First-principles data

With r2SCAN, we obtain for an O atom (bonded to 2 In and 1 Ga; 3.82 Å from the defect) at an O vacancy holding two H (charge +2; as one H on metal and a hydroxyl; the missing O was bonded to 1 In, 1 Ga and 1 Zn; nearest metals Zn at 1.9 Å, In at 2.1 Å, Ga at 2.7 Å, Zn at 3.4 Å and Zn at 3.4 Å) in a-InGaZnO4 (low density, 5.53 g/cc) (remark: such values missed their lab check; a learned potential made the glass) a ¹⁷O QCC (C_Q) of 3.71 MHz and an electric field gradient asymmetry parameter of 0.50.